DFT results

Zn$_3$FeSe$_4$ (Cm) was studied in r²SCAN, where its density equals 5.19 g/cm³, its energy above competing phases equals 37 meV/atom, its cohesive energy equals 3.10 eV/atom and its states at Fermi level equals 0.00 per eV per atom.
La$_2$Rh$_3$Ge$_5$ (Ibam) was studied in r²SCAN, where its volume equals 18.9 Å³/atom.